DFT results

| Crystal | System | Functional | Remark | Lower bound on the transition state's imaginary frequency [cm-1] |
|---|---|---|---|---|
| a-SiO2 at a surface coverage of 4.1 OH/nm² | reaction O-H* + O-GeBr3* → (O)2GeBr2* + HBr (later ligand exchange; following O-H* + GeBr4 → O-GeBr3* + HBr; the grafted Ge is bonded to one O of the surface), 1.45 nm² cell | r2SCAN+rVV10 | one patch of a glass that a learned potential made | 290 |
| bare α-Al2O3(0001) | etch step PF3(g) → F (on 1 Al) + PF2 (on 1 Al and 1 O), with the surface's Al-O parted (PF3 breaking its P-F bond), 1.37 nm² cell | r2SCAN+rVV10 | so low a frequency is only rough | 119 |
| H-terminated Ge(111) (one H per surface Ge atom) | etch step (*Ge)Ge(OH)3 + H2O(g) → *GeH + Ge(OH)4(g) (H2O breaking the last Ge-Ge back bond; once the site has reacted with 2 H2O), 1.25 nm² cell | r2SCAN+rVV10 | so low a frequency is only rough | 43 |
| β-phase Si3N4(0001) with mixed surface termination, 6.0 NH2 plus 6.0 NH per nm² | etch step (*N)2Si(OH)2 + H2O(g) + NH3(g) → (*N)Si(OH)3 + *NH + NH3(g) (H2O breaking the Si-N back bond, with NH3 as the proton's relay; once the site has reacted with 1 H2O; the site also has a dative bond to *NH2), 1.50 nm² cell | r2SCAN+rVV10 | other bonds change too; the saddle covers only a later part of the step | 1235 |
| bare hexagonal La2O3(0001) | etch step SOCl2(g) → Cl (on 2 La) + SOCl (on 1 La and 1 O), with the surface's La-O formed (SOCl2 breaking its S-Cl bond), 1.20 nm² cell | r2SCAN+rVV10 | the saddle covers only a later part of the step; so low a frequency is only rough | 70 |
| hydrogen-passivated Si0.5Ge0.5(100)-2×1 surface with a single H bonded to every dimer atom | etch step Cl2(g) → Cl (on a further Si) + Cl (on the site's neighbour Si), with the surface's Si-Si parted, and Si-H formed (the first reaction of Cl2 near the Si-Si back bond of (*GeH)(*Si)2SiH), near the site: one Si that starts bonded to Si at 2.35, Ge at 2.38, Ge at 2.40 and Ge at 2.41 Å, 1.22 nm² cell | r2SCAN+rVV10 | one random arrangement of the alloy; so low a frequency is only rough | 42 |